Simulation summary

Task: estimate the r2SCAN result for monoclinic Zn₂(SeO₄)(TeO₃) (P2₁, No. 4).
Answer: number of 4p electrons per selenium atom in filled states 1.4, occupied Se 4p band centre relative to the VBM -5.67 eV, number of 2p electrons per oxygen atom in filled states 5.0 and occupied O 2p band centre relative to the VBM -2.53 eV

Task: estimate the r2SCAN result for tetragonal Ti₅Ge₂Sb (I4/mcm, No. 140).
Answer: number of 5s electrons per antimony atom in filled states 1.5, mean energy of the filled antimony 5s states measured from the Fermi level -10.32 eV, number of 5p electrons per antimony atom in filled states 3.8 and mean energy of the filled antimony 5p states measured from the Fermi level -3.70 eV

Task: estimate the r2SCAN result for orthorhombic GdNiAl₂ (Cmcm, No. 63).
Answer: number of 3p electrons per aluminum atom in filled states 2.3 and mean energy of the filled aluminum 3p states measured from the Fermi level -2.87 eV

Q: What does r2SCAN+rVV10 give for monoclinic K₂Ce₂PuSe₆ (C2/m, No. 12)?
A: The number of 5f electrons per plutonium atom in filled states is 5.2, the mean energy of the filled plutonium 5f states measured from the Fermi level is -1.23 eV, the number of 4p electrons per selenium atom in filled states is 4.6 and the mean energy of the filled selenium 4p states measured from the Fermi level is -2.21 eV.

Q: What does r2SCAN give for orthorhombic La₆RhPd₅ (Immm, No. 71)?
A: The number of 5d electrons per lanthanum atom in filled states is 2.1, the mean energy of the filled lanthanum 5d states measured from the Fermi level is -2.41 eV, the number of 4f electrons per lanthanum atom in filled states is 0.2, the mean energy of the filled lanthanum 4f states measured from the Fermi level is -2.19 eV, the number of 4d electrons per rhodium atom in filled states is 8.4 and the mean energy of the filled rhodium 4d states measured from the Fermi level is -2.36 eV.

Q: What does r2SCAN give for trigonal CsRb₃Cr₂O₈ (P3̄m1, No. 164)?
A: The number of 5p electrons per cesium atom in filled states is 5.9, the occupied Cs 5p band centre relative to the VBM is -6.35 eV, the number of 4p electrons per rubidium atom in filled states is 6.0, the occupied Rb 4p band centre relative to the VBM is -8.76 eV, the number of 3d electrons per chromium atom in filled states is 3.9 and the occupied Cr 3d band centre relative to the VBM is -3.18 eV.

Q: What does r2SCAN+U give for trigonal AcVAsO₆ (P312, No. 149)?
A: The number of 6d electrons per actinium atom in filled states is 0.9, the occupied Ac 6d band centre relative to the VBM is -4.18 eV, the number of 5f electrons per actinium atom in filled states is 0.4, the occupied Ac 5f band centre relative to the VBM is -3.49 eV, the number of 3d electrons per vanadium atom in filled states is 2.9 and the occupied V 3d band centre relative to the VBM is -3.36 eV.

Q: What does r2SCAN give for monoclinic KY(NH₂)₄ (C2/c, No. 15)?
A: The number of 1s electrons per hydrogen atom in filled states is 0.4 and the occupied H 1s band centre relative to the VBM is -5.53 eV.

Q: What does r2SCAN give for cubic Rb₂HgZnF₆ (Fm3̄m, No. 225)?
A: The number of 2p electrons per fluorine atom in filled states is 5.8 and the occupied F 2p band centre relative to the VBM is -2.73 eV.

Task: estimate the r2SCAN+rVV10 result for cubic Na₃VSe₄ (P4̄3m, No. 215).
Answer: number of 3d electrons per vanadium atom in filled states 3.7, occupied V 3d band centre relative to the VBM -1.75 eV, number of 4p electrons per selenium atom in filled states 4.8 and occupied Se 4p band centre relative to the VBM -1.26 eV

Task: estimate the r2SCAN result for tetragonal Y₃RuCu₂ (P4/mmm, No. 123).
Answer: number of 4d electrons per yttrium atom in filled states 2.2, mean energy of the filled yttrium 4d states measured from the Fermi level -2.02 eV, number of 4d electrons per ruthenium atom in filled states 7.5, mean energy of the filled ruthenium 4d states measured from the Fermi level -1.78 eV, number of 3d electrons per copper atom in filled states 9.7 and mean energy of the filled copper 3d states measured from the Fermi level -3.20 eV

Q: What does r2SCAN give for trigonal RbNaBiF₆ (P3̄1c, No. 163)?
A: The number of 2p electrons per fluorine atom in filled states is 5.6 and the occupied F 2p band centre relative to the VBM is -3.26 eV.

Q: What does r2SCAN give for cubic NaBaTiNbO₆ (F4̄3m, No. 216)?
A: The number of 5p electrons per barium atom in filled states is 5.9, the occupied Ba 5p band centre relative to the VBM is -10.06 eV, the number of 3d electrons per titanium atom in filled states is 2.0, the occupied Ti 3d band centre relative to the VBM is -3.21 eV, the number of 4d electrons per niobium atom in filled states is 2.6 and the occupied Nb 4d band centre relative to the VBM is -3.69 eV.

Task: estimate the r2SCAN+U+rVV10 result for ungemachite (K₃Na₈Fe(NO₃)₂(SO₄)₆·6H₂O).
Answer: number of 3p electrons per potassium atom in filled states 6.0, occupied K 3p band centre relative to the VBM -10.93 eV, number of 3d electrons per iron atom in filled states 5.6, occupied Fe 3d band centre relative to the VBM -5.86 eV, number of 2p electrons per nitrogen atom in filled states 1.8 and occupied N 2p band centre relative to the VBM -7.46 eV

Q: What does r2SCAN+rVV10 give for orthorhombic BaSrZnAs₂ (Cmc2₁, No. 36)?
A: The number of 4p electrons per arsenic atom in filled states is 4.8 and the occupied As 4p band centre relative to the VBM is -1.69 eV.

Task: estimate the r2SCAN+rVV10 result for triclinic SbI₃Br₂Cl₆ (P1̄, No. 2).
Answer: number of 5s electrons per antimony atom in filled states 1.3, occupied Sb 5s band centre relative to the VBM -11.15 eV, number of 5p electrons per antimony atom in filled states 2.2, number of 5p electrons per iodine atom in filled states 4.7, occupied I 5p band centre relative to the VBM -2.29 eV and number of 4p electrons per bromine atom in filled states 5.2